Simulation summary

compound & system & theory & remark & Re 4f core-level binding energy shift relative to substitutional Re on the Mo site in charge state +1 [eV] \\
\hline
2H-MoS2 & (Re_Mo + H_i) complex, 2H polytype, at the measured lattice, charge 0, atom: Re with 6 S at 2.33 to 2.87 Å, part of the defect & PBEsol ΔSCF on r2SCAN geometries & such values missed their lab check, which had only other elements; the frozen core may make Re's shifts too large & -1.28 \\